Computed values

Formula & Symmetry & System & Theory & Adsorption energy of CO by BEEF-vdW [eV] \\
\hline
calcium rhodium phosphide Ca2Rh3P3 & Immm, No. 71 & (001) slab & BEEF-vdW, on RPBE's structures & -1.13 \\
AlB2-type TiB2(0001) slab & P6/mmm, No. 191 & slab: large & BEEF-vdW, on RPBE's structures & -3.03 \\
zirconium boride Zr5B6 & Cmmm, No. 65 & (010) slab & BEEF-vdW, on RPBE's structures & -3.20 \\
orthorhombic PtGe(011) slab & - & - & BEEF-vdW, on RPBE's structures & -0.47 \\
La-Pt-Al compound LaPt2Al2 & I4/mmm, No. 139 & (103) slab & BEEF-vdW, on RPBE's structures & -0.88 \\
Nb-Au compound NbAu2 & P6/mmm, No. 191 & (10-10) slab, slab: large & BEEF-vdW, on RPBE's structures & -2.01 \\
Nb-Pd compound NbPd2 & Immm, No. 71 & (001) slab & BEEF-vdW, on RPBE's structures & -1.40 \\
tantalum vanadium carbide Ta2V3C4 & C2/m, No. 12 & (31-2) slab & BEEF-vdW, on RPBE's structures & -1.51 \\